aqueous cleavage of the Si-O bond of Si(CH3)3-OSi(OH)3 (a cluster model of a silylated oxide or low-k film) by OH⁻ with N(CH3)4⁺, microsolvated by 3 additional H2O, c(preassociated etchant) = 1 mol/L, associative path by PBE0-D3(BJ)/SMD//B3LYP-D4 (remark: this method missed its lab check) -> ΔG‡(25 °C, largest rise from reactants or any earlier minimum) 92.0 kJ mol⁻¹, per-bond log10 TST rate (rate in s⁻¹) for 1 M preassociated etchant at T = 25 °C -3.3
cleavage of the B–O bond in the borosilicate glass model cluster B(OH)$_2$-OSi(OH)$_3$ by aqueous HF, with 3 extra explicit water molecules and 1 M etchant, via an associative route by ωB97M-V/C-PCM//B3LYP-D4 (remark: this method missed its lab check) -> ΔG‡(25 °C, largest rise from reactants or any earlier minimum) 50.1 kJ mol⁻¹, log10 of the Eyring rate constant per bond (s⁻¹) at 25 °C and 1 M etchant 4.0
oxidation of the Si–H bond in the SiGe cluster model Si(GeH$_3$)$_2$(SiH$_3$)–H by H$_2$O$_2$ in aqueous solution, 3 extra explicit H2O, [etchant] = 1 M, multistep oxidation pathway by ωB97M-V/C-PCM//B3LYP-D4 (remark: this method missed its lab check) -> ΔG‡(25 °C, largest rise from reactants or any earlier minimum) 145.9 kJ mol⁻¹, log10 of the Eyring rate constant per bond (s⁻¹) at 25 °C and 1 M etchant -12.8
reaction in which H$_2$O$_2$ in water oxidizes the silicon–germanium bond of the SiGe model cluster SiH$_2$(GeH$_3$)-GeH$_3$, 3 extra explicit H2O, [etchant] = 1 M, multistep oxidation pathway by DLPNO-CCSD(T)/CBS//B3LYP-D4 plus ωB97M-V/SMD solvation (remark: this method missed its lab check; ωB97M-V's barriers for Ge and SiGe are far above those from measured etch rates) -> ΔG‡(25 °C, largest rise from reactants or any earlier minimum) 132.1 kJ mol⁻¹, log10 of the Eyring rate constant per bond (s⁻¹) at 25 °C and 1 M etchant -10.4
F⁻-induced Ge–H bond scission in the SiGe model cluster Ge(SiH$_3$)$_3$–H in water, 3 extra explicit H2O, [etchant] = 1 M, direct, adduct-free alternative to the lowest pathway found by ωB97M-V/C-PCM//B3LYP-D4 (remark: this method missed its lab check; ωB97M-V's barriers for Ge and SiGe are far above those from measured etch rates) -> ΔG‡(25 °C, largest rise from reactants or any earlier minimum) 193.7 kJ mol⁻¹
Si–N bond cleavage by aqueous NH$_2$O⁻ in the silicon nitride cluster model Si(NH$_2$)$_2$F-NHSiH$_3$, with 3 extra explicit water molecules and 1 M etchant, via an associative route other than the lowest route identified by PBE0-D3(BJ)/SMD//B3LYP-D4 (remark: this method missed its lab check; ωB97M-V's Si-N barriers are far below those from measured etch rates) -> ΔG‡(25 °C, largest rise from reactants or any earlier minimum) 73.8 kJ mol⁻¹
the aqueous cleavage of the Si-O bond of SiF3-OB(OH)2 (a cluster model of borosilicate glass) by H3PO4, 3 further explicit waters, etchant at 1 mol/L, associative path by ωB97M-V/SMD//B3LYP-D4 (remark: this method missed its lab check; rough, as its top isn't a saddle) -> ΔG‡(25 °C, largest rise from reactants or any earlier minimum) 27.8 kJ mol⁻¹, log10 of the Eyring rate constant per bond (s⁻¹) at 25 °C and 1 M etchant 7.9
the aqueous cleavage of the Si-N bond of Si(OH)3-NHSiH3 (a cluster model of silicon nitride) by HF2⁻, 3 further explicit waters, etchant at 1 mol/L, associative path by r2SCAN-D4/SMD//B3LYP-D4 (remark: this method missed its lab check; ωB97M-V's Si-N barriers are far below those from measured etch rates) -> ΔG‡(25 °C, largest rise from reactants or any earlier minimum) 39.0 kJ mol⁻¹, log10 of the Eyring rate constant per bond (s⁻¹) at 25 °C and 1 M etchant 6.0
aqueous-phase scission of the Si-C linkage by HF$_2$⁻ in the Si(OSiH$_3$)$_2$(OH)-CH$_3$ cluster representing an organosilicate low-κ dielectric, with 3 extra explicit water molecules and 1 M etchant, via an associative route by LC-ωPBE-D3(BJ)/SMD//B3LYP-D4 (remark: this method missed its lab check) -> ΔG‡(25 °C, largest rise from reactants or any earlier minimum) 166.0 kJ mol⁻¹, log10 of the Eyring rate constant per bond (s⁻¹) at 25 °C and 1 M etchant -16.3
aqueous oxidation of the Ge-Si bond of Ge(SiH3)(OH)2-SiH3 (a cluster model of SiGe) by peracetic acid with HF, 3 further explicit waters, etchant at 1 mol/L, its parts already together, an alternative to the lowest path found, multistep oxidation by PBE0-D3(BJ)/SMD//B3LYP-D4 (remark: this method missed its lab check; ωB97M-V's barriers for Ge and SiGe are far above those from measured etch rates) -> ΔG‡(25 °C, largest rise from reactants or any earlier minimum) 71.7 kJ mol⁻¹
oxidation of the Ge–Si linkage in the SiGe model compound Ge(SiH$_3$)(OH)$_2$–SiH$_3$ with AcOOH in H2O, 3 extra explicit H2O, [etchant] = 1 M, multistep oxidation pathway by ωB97M-V/SMD//B3LYP-D4 (remark: this method missed its lab check; ωB97M-V's barriers for Ge and SiGe are far above those from measured etch rates) -> ΔG‡(25 °C, largest rise from reactants or any earlier minimum) 74.3 kJ mol⁻¹, log10 of the Eyring rate constant per bond (s⁻¹) at 25 °C and 1 M etchant -0.2, log_10 of the second-order transition-state theory rate constant per bond in M⁻¹ s⁻¹ (25 °C, dilute limit) -0.2
Ge–Ge bond-breaking reaction between water and GeH(GeH$_3$)(SiH$_3$)-GeH$_3$ (a cluster representing SiGe) under aqueous conditions, direct reaction in pure water with 3 more waters included explicitly, no intermediate adduct by PBE0-D3(BJ)/SMD//B3LYP-D4 (remark: this method missed its lab check; a lower path may exist; ωB97M-V's barriers for Ge and SiGe are far above those from measured etch rates) -> ΔG‡(25 °C, largest rise from reactants or any earlier minimum) 180.3 kJ mol⁻¹, base-10 logarithm of the per-bond Eyring rate (s⁻¹) in neat water at 25 °C -18.8
aqueous cleavage of the Hf-O bond of Hf(OH)3-OHf(OH)3 (a cluster model of HfO2) by oxalic acid, pathway with the entering group first bound to the metal, at 1 M etchant with 3 more explicit waters by ωB97M-V/C-PCM//B3LYP-D4 (remark: this method missed its lab check; rough, as its top isn't a saddle; the metal has fewer neighbors than in many solids, so may react far more easily than its film; the metal may hold too few waters; ωB97M-V's barriers on metals are below measured ones; forms with a further bridge, which can be much lower, were left out) -> ΔG‡(25 °C, largest rise from reactants or any earlier minimum) 81.1 kJ mol⁻¹, log10 of the Eyring rate constant per bond (s⁻¹) at 25 °C and 1 M etchant -1.4
the aqueous oxidation of the Si-Si bond of Si(SiH3)(OH)2-SiH3 (a cluster model of silicon) by H2O2 with H3O⁺, 3 further explicit waters, etchant at 1 mol/L, its parts already together, multistep oxidation by ωB97M-V/C-PCM//B3LYP-D4 (remark: this method missed its lab check) -> ΔG‡(25 °C, largest rise from reactants or any earlier minimum) 89.6 kJ mol⁻¹, per-bond log10 TST rate (rate in s⁻¹) for 1 M preassociated etchant at T = 25 °C -2.9
the aqueous cleavage of the Si-N bond of Si(NH2)F2-N(SiH3)2 (a cluster model of silicon nitride) by OH⁻, 3 further explicit waters, etchant at 1 mol/L, an alternative to the lowest path found, associative path by ωB97M-V/C-PCM//B3LYP-D4 (remark: this method missed its lab check; ωB97M-V's Si-N barriers are far below those from measured etch rates) -> ΔG‡(25 °C, largest rise from reactants or any earlier minimum) 71.7 kJ mol⁻¹
the aqueous cleavage of the In-As bond of InCl2(H2O)-AsH2 (a cluster model of InAs) by acid hydrolysis with H3O⁺, 3 further explicit waters, etchant at 1 mol/L, hydrolysis by ωB97M-V/C-PCM//B3LYP-D4 (remark: this method missed its lab check; the metal has fewer neighbors than in many solids, so may react far more easily than its film; the metal may hold too few waters; ωB97M-V's barriers on metals are below measured ones) -> ΔG‡(25 °C, largest rise from reactants or any earlier minimum) 91.2 kJ mol⁻¹, log10 of the Eyring rate constant per bond (s⁻¹) at 25 °C and 1 M etchant -3.2